Calculations on a-Si27As20Te53 with r2SCAN+rVV10 (remark: a learned potential made the glass; its conductivities tend to be high) yield a Cahill-Pohl minimum thermal conductivity at 300 K of 0.26 W/(m K), a Cahill-Pohl minimum thermal conductivity at high temperature of 0.26 W/(m K), a longitudinal speed of sound of 2.32 km/s and a transverse speed of sound of 1.28 km/s.
With r2SCAN+rVV10, we obtain for amorphous In48Ga36Sn16 oxide (remark: a learned potential made the glass) a Cahill-Pohl minimum thermal conductivity at 300 K of 0.93 W/(m K), a Cahill-Pohl minimum thermal conductivity at high temperature of 1.0 W/(m K), a longitudinal speed of sound of 5.06 km/s and a transverse speed of sound of 2.56 km/s.
Calculations on amorphous 46.9SnO2–38.9ZnO–14.3Ga2O3 (mol%) with r2SCAN+rVV10 (remark: a learned potential made the glass) yield a Cahill-Pohl minimum thermal conductivity at 300 K of 0.99 W/(m K), a Cahill-Pohl minimum thermal conductivity at high temperature of 1.1 W/(m K), a longitudinal speed of sound of 5.25 km/s and a transverse speed of sound of 2.69 km/s.
Calculations on amorphous 75HfO2–21.2Y2O3–3.8Nb2O5 (mol%) with r2SCAN+rVV10 (remark: a learned potential made the glass) yield a Cahill-Pohl minimum thermal conductivity at 300 K of 0.91 W/(m K), a Cahill-Pohl minimum thermal conductivity at high temperature of 1.0 W/(m K), a longitudinal speed of sound of 4.89 km/s and a transverse speed of sound of 2.54 km/s.